Simulation summary

ZrTi5N6 [C2/m], (100) surface, 19.2 Å film
functional: DFT-LDA
work function: 3.41 eV

ordered Ni2Ge0.5Si0.5(010) surface [Pmn21], 5.0 Å thick
functional: BLYP
work function: 4.17 eV

Ni3Al4 intermetallic [C2/m], (001) facet, 9.1 Å thick
functional: GGA-PBE
work function: 4.43 eV

Co3Cu [Pm-3m], (111) surface, 8.2 Å film
functional: GGA-PBE
work function: 4.92 eV